First-principles data

Formula	System	Method	Remark	Result
CH3C(CH3)O on Al-terminated gamma-TiAl(110)	-	detailed balance with unit sticking on rev-vdW-DF2	this method missed its lab check on binding energies	log10 k_des (s⁻¹) at 200 °C 2.5; log10 k_des (s⁻¹) at 300 °C 5.3; log10 k_des (s⁻¹) at 400 °C 7.2
amorphous In-Ga oxide (In:Ga = 3:1)	nearest metal to an H on metal at an O vacancy holding one H (charge +1)	DFT (r2SCAN)	such values missed their lab check, which had only other elements; a learned potential made the glass; some sites include a lasting rearrangement of the glass	average magnitude of C_Q = e²qQ/h for ¹¹⁵In over 5 sites where the species is In 262 MHz; ¹¹⁵In nuclear quadrupole coupling constant C_Q (absolute value, minimum over 5 indium sites) 120 MHz; largest absolute ¹¹⁵In quadrupole coupling constant C_Q among 5 sites where the atom is In 512 MHz; 1σ width of the distribution of indium-115 quadrupolar coupling (C_Q) magnitudes over 5 In sites 148 MHz
dissociative electron attachment to gas-phase GeCl2 yielding GeCl⁻ + Cl	-	r2SCAN-D4//ωB97X-D3(BJ)	not checked against measurements	thermochemical threshold at 0 K 2.72 eV
reaction Ru(C6H6)(chd)* → Ru(chd)* + C6H6* on Ru(0001) precovered with 1.3 chd per nm²	1.59 nm² cell, chd: 1,3-cyclohexadiene	RPBE//rev-vdW-DF2	the search may have missed a lower arrangement of the layer; the path may rise further; any barrier to entering the layer is left out; only an estimate, as no saddle converged	transition-state energy relative to the gas-phase reactant 2.21 eV
α-SiO2(0001) (quartz) with 9.7 geminal Si–OH groups per nm²	N atom (in C8H26N4Sn; bonded to H, 2 C and Sn) of reacted Sn(NMe2)4 (turned into C8H26N4Sn (with H2 from the slab, on O)), θ = 0.70 nm⁻²	r2SCAN on r2SCAN+rVV10 geometries	other products may be lower	initial-state Bader charge of N (no core hole) -1.20 e; Bader charge on N in the core-hole state, including the charge of the hole -1.21 e; screening electrons gained by the adsorbate with the core hole (Bader count, which overstates charge transfer) 0.10
low-density a-InGaZnO4 model with ρ = 5.24 g·cm⁻³	O atom (bonded to 2 In and 1 Zn; 2.88 Å from the defect) at interstitial H (charge -1; as H on metal; nearest metals In at 1.8 Å, In at 2.9 Å, Zn at 3.3 Å, In at 3.4 Å and Zn at 3.5 Å)	LAK on r2SCAN geometries	such values missed their lab check; a learned potential made the glass; usually not the lowest form at this charge	C_Q (e²qQ/h) of ¹⁷O 3.83 MHz
adsorbed MoOI4 on silicon-terminated MoSi2(10-11) (hexagonal polymorph)	-	detailed balance with unit sticking on r2SCAN+rVV10//rev-vdW-DF2	the same calculation in rev-vdW-DF2 missed its lab check on binding energies	log10 k_des (s⁻¹) at 200 °C -27.1; log10 k_des (s⁻¹) at 300 °C -19.1; log10 k_des (s⁻¹) at 400 °C -13.5
SiH4* → SiH3* + H* on Mo(110)	-	RPBE//rev-vdW-DF2	not checked against measurements	reaction energy at infinite separation of the adsorbed species -0.36 eV